Compound & Functional & Remark & Valence offset (film less substrate) [eV] & Conduction offset (film less substrate) [eV] \\
\hline
half-Heusler LiAlGe(110)/zinc-blende AlSb(110) interface & r²SCAN+rVV10 with HSE06 band edges & - & 0.570 & -0.660 \\
zircon-type YVO$_4$(100)/rhombohedral In$_5$Cl$_9$(10$\bar{1}$1) interface & r²SCAN+rVV10 with HSE06 band edges & - & -1.86 & -1.09 \\
Fm-3m RbCl(110) on Fd-3m Si(110), fit 2 & r²SCAN+rVV10 with HSE06 band edges & - & -4.02 & 1.16 \\
P42/mnm ZnF2(101) on I-4 InPS4(100) & r²SCAN+rVV10 with HSE06 band edges & - & -2.71 & -0.0234 \\
trigonal MgO$_2$H$_2$(0001)/cubic Si(100) interface, fit 2 & r²SCAN+rVV10 with HSE06 band edges & - & -0.889 & 4.54 \\
monoclinic ScAl$_3$N$_4$(010) [wurtzite (11-20)]/ferroelectric orthorhombic ZrO$_2$(210) interface & r²SCAN+rVV10 with HSE06 band edges & - & 1.49 & 1.03 \\
hexagonal Si$_3$N$_4$(10$\bar{1}$0)/perovskite GdScO$_3$(001) interface & r²SCAN+rVV10 with HSE06 band edges & 4f levels left out & 1.68 & 1.18 \\
R-3m Sr3P2O8(0001) on R-3c Al2O3(01-12), fit 2 & r²SCAN+rVV10 with HSE06 band edges & - & -0.714 & -1.38 \\
P21/m HfSe3(001) on C2/c YNbO4(010) & r²SCAN+rVV10 with HSE06 band edges & - & 2.52 & -1.83 \\
monoclinic V$_2$O$_5$(001)/orthorhombic AlGaN$_2$(010) [wurtzite (10-10)] interface & r²SCAN+rVV10 with HSE06 band edges & - & -1.57 & -3.13 \\
Ibam SiSe2(110) on Amm2 BaTiO3(100) & r²SCAN+rVV10 with HSE06 band edges & - & 1.00 & 0.141 \\
monoclinic As$_2$S$_3$(010)/rhombohedral CsGeI$_3$(11$\bar{2}$0) interface & r²SCAN+rVV10 with HSE06 band edges & - & -1.06 & 0.573 \\
cubic BaSe(100)/cubic SrTe(100) interface, fit 2 & r²SCAN+rVV10 with HSE06 band edges & - & -0.503 & -0.0336 \\
tetragonal Na$_2$HgO$_2$(001)/cubic Si(111) interface, fit 3 & r²SCAN+rVV10 with HSE06 band edges & - & -0.170 & 1.51 \\
I-42d AgAlS2(101) on Ima2 Ba2In2O5(100) & r²SCAN+rVV10 with HSE06 band edges & - & -0.0739 & 0.938 \\
antifluorite Na$_2$O(111)/monoclinic Bi$_2$In$_4$S$_9$(101) interface & r²SCAN+rVV10 with HSE06 band edges & - & 0.858 & 2.15 \\
orthorhombic Mg$_2$SiO$_4$(100)/TiO$_2$(100) (P4$_2$/mnm) interface & r²SCAN+rVV10 with HSE06 band edges & - & -0.766 & 2.64 \\
vacancy-ordered double perovskite Cs$_2$ZrCl$_6$(111)/trigonal SrMg$_2$As$_2$(0001) interface & r²SCAN+rVV10 with HSE06 band edges & - & -4.41 & -1.34 \\
cubic CdS(100)/cubic SrO(100) interface & r²SCAN+rVV10 with HSE06 band edges & - & 0.368 & -2.30 \\
tetragonal AgAlS$_2$(101)/cubic BaSnO$_3$(100) interface & r²SCAN+rVV10 with HSE06 band edges & - & 1.42 & 2.03 \\
sillenite Bi$_{12}$SiO$_{20}$(110)/tetragonal Ag$_4$SiO$_4$(111) interface & r²SCAN+rVV10 with HSE06 band edges & - & -0.678 & 0.894 \\
tetragonal HgCdTe$_2$(112) [zincblende (110)]/orthorhombic CaSc$_2$O$_4$(001) interface, fit 2 & r²SCAN+rVV10 with HSE06 band edges & - & 2.16 & -2.61 \\
cubic RbCaF$_3$(110)/rhombohedral TlBiTe$_2$(10$\bar{1}$4) interface & r²SCAN+rVV10 with HSE06 band edges & - & -5.13 & 3.39 \\
rhombohedral RbTmO$_2$(0001)/cubic KBr(110) interface & r²SCAN+rVV10 with HSE06 band edges & 4f levels left out & 3.82 & 3.42 \\
C2/m BaBiO3(10-1) on Pm-3m BaSnO3(110) & r²SCAN+rVV10 with HSE06 band edges & - & 2.03 & 0.0323 \\
rhombohedral MgPSe$_3$(0001)/monoclinic Ga$_2$O$_3$(100) interface & r²SCAN+rVV10 with HSE06 band edges & - & 1.14 & -0.0254 \\
hexagonal ZnO(10$\bar{1}$0)/tetragonal SrAu$_2$O$_4$(100) interface & r²SCAN+rVV10 with HSE06 band edges & - & 0.0482 & -0.559 \\
cubic NaCl(110)/orthorhombic MgGeN$_2$(010) interface & r²SCAN+rVV10 with HSE06 band edges & - & -2.10 & 0.419 \\
antifluorite Na$_2$O(110)/orthorhombic SrBi$_2$Ta$_2$O$_9$(100) interface & r²SCAN+rVV10 with HSE06 band edges & - & 0.325 & 0.182 \\
tetragonal Bi$_2$O$_2$Se(112)/monoclinic Ba$_3$P$_{14}$(011) interface & r²SCAN+rVV10 with HSE06 band edges & - & 0.0983 & -1.39 \\
cubic ZnGa$_2$O$_4$(100)/tetragonal ZrO$_2$(001) interface & r²SCAN+rVV10 with HSE06 band edges & - & -0.109 & -1.38 \\
monoclinic HfZrO$_4$(001) [ferroelectric hafnia (100)]/rhombohedral AlF$_3$(01$\bar{1}$2) interface & r²SCAN+rVV10 with HSE06 band edges & - & 3.23 & -1.80 \\